[r²SCAN] α-quartz SiO₂, S-for-O substitution paired with a S-for-O substitution, defect charge of 0: O Bader charge (one atom, 4.3 Å from the defect center) = -1.61 e, O Bader charge (one atom, 4.8 Å from the defect center) = -1.61 e, O Bader charge (one atom, 5.2 Å from the defect center) = -1.62 e